## β-Ga2O3, S-on-O substitution, charge +3, spin 1/2, on the O site with 3 Ga at a mean 1.91 Å, about C1 symmetry, nucleus: S with 1 O at 1.58 Å and 2 Ga at 2.36 to 2.51 Å, part of the defect and with the most spin
r2SCAN on HSE06 geometries results
remark: this charge is never the stable one; the isotropic part lacks core polarization
³³S hfcc a_iso: 60.1 MHz
anisotropic ³³S hyperfine parameter b (A∥ = a + 2b): 62.6 MHz

## baddeleyite-type HfO2, complex formed by a S-on-O substitution and a missing Hf atom, charge -1, spin 1/2, on the O site with 3 Hf at a mean 2.08 Å, about C1 symmetry, nucleus: S with 1 O at 1.61 Å and 2 Hf at 2.77 to 3.30 Å, part of the defect and with the most spin
PBEsol on HSE06 geometries results
remark: this charge is never the stable one; the isotropic part lacks core polarization
³³S hfcc a_iso: 27.2 MHz
anisotropic ³³S hyperfine parameter b (A∥ = a + 2b): 64.5 MHz

## diamond cubic Si (Fd-3m), complex formed by a substitutional Bi impurity and a substitutional S impurity, charge 0, spin 1/2, about Cs symmetry, nucleus: S with 3 Si at 2.30 to 2.33 Å, part of the defect, 2.33 Å from the atom with the most spin
DD-PBE0 on HSE06 geometries results
remark: probably depends on the cell's size; the isotropic part lacks core polarization
³³S hfcc a_iso: 136 MHz
anisotropic ³³S hyperfine parameter b (A∥ = a + 2b): 2.76 MHz